Task: estimate the OFR2 result for Cd$_2$BaF$_6$ (Immm).
Answer: electron band mass 0.45 m_0

Task: estimate the PBEsol result for CdCaCs$_2$Br$_6$ (Fm-3m).
Answer: electron band mass 0.30 m_0

Task: estimate the MS1 result for Bi$_2$Ca$_3$Ba$_2$O$_2$ (P-4m2).
Answer: electron band mass 0.19 m_0

Q: What does LDA give for Ti$_2$HfSiO$_8$ (Cmm2)?
A: The electron band mass is 1.28 m_0.

Task: estimate the LDA result for VY$_2$PO$_8$ (I-4m2).
Answer: electron band mass 1.64 m_0

Q: What does r²SCAN give for triclinic ordered In<sub>0.5</sub>Al<sub>0.25</sub>Ga<sub>0.25</sub>Te (P1, triclinic)?
A: The electron band mass is 0.28 m_0.

Task: estimate the PBEsol result for Al$_3$P$_2$As (P3m1).
Answer: electron band mass 0.32 m_0

Q: What does mBJ give for AlGa$_2$PAs$_2$ (P3m1) (remark: doubtful)?
A: The electron band mass is 0.13 m_0.

Task: estimate the r²SCAN result for PdKCsH$_2$ (I4mm).
Answer: electron band mass 0.41 m_0

Q: What does BEEF-vdW give for ThMgI$_2$Br$_4$ (C2/m) (remark: doubtful)?
A: The electron band mass is 7.51 m_0.

Task: estimate the r2SCAN+rVV10 result for CdGe2I6 (C2/m) (remark: doubtful).
Answer: electron band mass 0.41 m_0

Q: What does LDA give for Ga6PAs5 (C222)?
A: The electron band mass is 0.04 m_0.

Task: estimate the HSE06+D3(BJ) result for triclinic As2 O1 S1 Se1 (No. 1).
Answer: electron band mass 0.24 m_0

Q: What does r²SCAN give for Sr2CaO3 (P-3m1)?
A: The electron band mass is 0.53 m_0.

Q: What does WC give for Mg$_2$Na$_2$PSb (P4mm)?
A: The electron band mass is 0.21 m_0.

Q: What does r²SCAN give for GaIn$_2$P$_2$Sb (I-4m2)?
A: The electron band mass is 0.05 m_0.

Q: What does EV93 give for RbScTe2 (P63/mmc)?
A: The electron band mass is 0.74 m_0.

Task: estimate the PBEsol result for Hf$_2$N$_2$Te (Immm) (remark: doubtful).
Answer: electron band mass 0.34 m_0

Q: What does HSE06 give for Tl$_2$AgKO$_2$ (Cm)?
A: The electron band mass is 0.36 m_0.

Task: estimate the rVV10 result for SnIn$_2$Cl$_2$Br$_2$ (C2/m).
Answer: electron band mass 0.48 m_0

Q: What does AM05 give for Sc$_2$BaS$_2$Se$_2$ (Cccm)?
A: The electron band mass is 1.22 m_0.

Task: estimate the PBEsol result for Ca$_4$SeTe$_3$ (Cmmm) (remark: doubtful).
Answer: electron band mass 0.34 m_0

Q: What does PBEsol give for AlInN$_2$ (P3m1) (+1.5% [0001] uniaxial strain, lateral dimensions fixed)?
A: The electron band mass is 0.13 m_0.

Task: estimate the rMS-RPBEl result for GaNbF$_6$ (P312) (remark: doubtful).
Answer: electron band mass 6.52 m_0